When the β-Si<sub>3</sub>N<sub>4</sub>(0001) surface (film 4.4 angstroms in thickness) is calculated with PBEsol, the ionization energy is 5.88 eV.